DFT results

DFT (PBEsol) gives Sn3Si2C3 in Fmm2 (remark: doubtful: it relaxed to a cell whose proportions differ from the given one's by over 8%) an atomic volume of 16.9 Å³ per atom.